Simulation summary

V_O near the a-SiO2/a-InGaZnO4 interface (3.1 Å into the amorphous InGaZnO4 from interface 2, total charge 0, reaction: the O vacancy + H2 → 2 H on its cations) was studied in r2SCAN+rVV10 (remark: one path at one site in one model; an end point may not be fully relaxed; the path dips below its start; the reactants have a lower arrangement; not checked against measurements), where its energy of the initial state with respect to the neutral site plus free H2 equals 1.05 eV.
Within HSE06-D3(BJ)//r2SCAN+rVV10, HfCl4 adsorbed on a full inhibitor layer of acetylacetone (enol) (bound by Hacac + OH* → C5H7O2* + H2O; 3.3 per nm²) on amorphous HfO2 with 6.7 OH per nm² (1.19 nm² cell) (remark: not checked against measurements; one patch of a glass that a learned potential made; the adsorbed precursor has a lower state, perhaps behind a barrier) is found to have a molecular adsorption energy, E(surface + molecule) − E(surface) − E(molecule) of -0.75 eV.